A neutral O vacancy (site 2 of 2) in Ti6C2NO3 (space group C2/m) (36-atom cell, from the pure elements) was studied in HSE06 (remark: doubtful: it includes the strain energy of another functional's geometry), where its formation energy E_f equals 4.73 eV.
The (110) face of TaRu3Al2 (space group P4/mmm) (4.3 Å film) was studied in r²SCAN+SOC, where its DOS near EF (about ±0.2 eV) equals 1.134 states/eV per atom.
Neutral interstitial Ba in K2BaTa3O9 (space group P-3m1) (30-atom cell, from the pure elements) was studied in r²SCAN (remark: doubtful), where its formation energy E_f equals 4.92 eV.
Hf3Zr2S8Te2 (space group Cm) was studied in HSE06+D3, where its atomic volume equals 25.1 Å3/atom.
BaLaMnNbO6 (space group P1) was studied in DD-RSH-CAM (remark: not the ground state), where its calculated max. energy gap near EF equals 4.631 eV, its calculated E_LUMO − E_HOMO equals 4.631 eV and its largest local magnetic moment (spin contribution) equals 4.498 Bohr magnetons.
Within PET-OMat-S (machine-learned potential), Sr8Te3SeH8 (space group C2/m) is found to have an aggregate shear-wave velocity VS of 2.047 km/s and a Debye temperature (elastic) of 241.3 K.
Ga8S8TeSe3 (space group Pmm2) was studied in r²SCAN, where its ΔHf equals -0.76 eV/atom.
YScSi (space group I4/mmm) was studied in GGA-PBEsol, where its elastic stiffness coefficient c33 equals 188.7 GPa, its elastic stiffness coefficient c44 equals 45.14 GPa, its Poisson's ratio (Voigt–Reuss–Hill average) equals 0.233, its aggregate compressional wave velocity VP equals 5.947 km/s, its aggregate shear-wave velocity VS equals 3.507 km/s and its Debye temperature (elastic) equals 412.4 K.
A neutral interstitial F atom in sodium peroxide (space group Cmce) (32-atom cell, O-rich) was studied in r²SCAN, where its formation energy E_f equals -2.62 eV.
Within MACE-MPA-0+D3(BJ) (machine-learned potential), Mg2AgAuIn2Te6 (space group P1) is found to have an aggregate shear-wave velocity VS of 1.383 km/s and a Debye temperature (elastic) of 144.8 K.
Within HSE06, neutral antisite Cu on the Ag sublattice (next to 8 Ag and 4 Cu) in Ag7Cu (space group I4/mmm) (32-atom cell, Ag-rich) (remark: doubtful: it includes the strain energy of another functional's geometry) is found to have a formation energy E_f of -0.18 eV.
K2V2H3FCl4 (space group Fmmm) was studied in r²SCAN (remark: doubtful: it includes the strain energy of another functional's geometry), where its ΔHf equals -1.39 eV/atom.
Within MVS, CsAlSe2 (space group C2/c) is found to have a hole effective mass mh* harmonically averaged over directions of 1.644 m_0.
Within r²SCAN, a neutral Ni vacancy (site 2 of 4) in Ni9CuSi2 (space group P4/mmm) (48-atom cell, from the pure elements) (remark: doubtful) is found to have a formation energy E_f of 1.51 eV.
Within HSE06, a substitutional Si impurity at the Al site (site 2 of 2) in ordered In0.25Ga0.25Al0.5P (space group I-4) (1 in 10) is found to have a calculated max. energy gap near EF of 2.255 eV and a calculated E_LUMO − E_HOMO of 0.000 eV.
Within mBEEF, the (001) face of Hf2BN (space group Cmcm) (9.5 Å film) is found to have a DOS near EF (about ±0.2 eV) of 0.425 states/eV per atom.